Simulation summary

At the r2SCAN+SOC level, the (11-20) surface of YSc2Pd4Zn (R-3m) (9.1 Å film) (remark: doubtful: it includes the strain energy of another functional's geometry) shows a surface energy of 1.23 J m-2.
According to DFT-r2SCAN, the (11-20) facet of rhombohedral manganese gold nitride (Mn2AuN) (No. 166) (7.2-Å-thick slab) (remark: doubtful: it includes the strain energy of another functional's geometry) has a surface energy of 1.46 J m-2.
At the MS0 level, the (001) facet of tetragonal niobium selenide (Nb5Se4) (No. 87) (5.1-Å-thick slab) (remark: doubtful: it includes the strain energy of another functional's geometry) shows a surface energy of 1.31 J m-2.
At the PBEsol+D3(BJ) level, the (110) surface of Mg3Zn2Sn (P4/mmm) (11.7 Å film) (remark: doubtful: it includes the strain energy of another functional's geometry) shows a surface energy of 1.09 J m-2.
According to r2SCAN+rVV10, the (11-20) facet of rhombohedral intermetallic CoNiCu3 (No. 160) (7.4-Å-thick slab) (remark: doubtful: it includes the strain energy of another functional's geometry) has a surface energy of 2.44 J m-2.
At the WC level, the (001) facet of monoclinic Sc2NO (No. 15) (8.9-Å-thick slab) (remark: doubtful: it includes the strain energy of another functional's geometry) shows a surface energy of 1.46 J m-2.
At the optB88-vdW level, the (001) facet of orthorhombic calcium oxide (CaO2) (No. 71) (6.8-Å-thick slab) shows a surface energy of 0.98 J m-2.
According to BLYP, the (11-20) facet of rhombohedral MgCN2 (No. 166) (9.8-Å-thick slab) (remark: doubtful: it includes the strain energy of another functional's geometry) has a surface energy of 0.52 J m-2.
According to BLYP, the (11-20) facet of trigonal intermetallic Pt3Pd2Zn4 (No. 164) (6.4-Å-thick slab) (remark: doubtful: it includes the strain energy of another functional's geometry) has a surface energy of 0.92 J m-2.
According to DFT-PBEsol, the (100) facet of monoclinic intermetallic Sr2Ag2Ga (No. 15) (20.0-Å-thick slab) has a surface energy of 0.62 J m-2.
According to PET-OMat-S (machine-learned potential), the (11-20) facet of trigonal intermetallic NiPt (No. 156) (6.7-Å-thick slab) has a surface energy of 2.22 J m-2.
At the HISS level, the (001) facet of monoclinic intermetallic Mg4Co (No. 15) (7.8-Å-thick slab) (remark: doubtful: it includes the strain energy of another functional's geometry) shows a surface energy of 0.86 J m-2.
At the DFT-r2SCAN level, the (10-10) facet of trigonal SrSiV2O8 (No. 147) (9.2-Å-thick slab) shows a surface energy of 0.81 J m-2.
At the EAM (force field) level, the (100) surface of FePtNi2 (I-4m2) (5.4 Å film) shows a surface energy of 2.30 J m-2.
At the optB88-vdW level, the (0001) facet of D024 TiPt3 (11.2-Å-thick slab) (remark: doubtful: it includes the strain energy of another functional's geometry) shows a surface energy of 2.04 J m-2.
According to HSEsol, the (110) surface of VW8 (I4/mmm) (6.6 Å film) (remark: doubtful: it includes the strain energy of another functional's geometry) has a surface energy of 4.06 J m-2.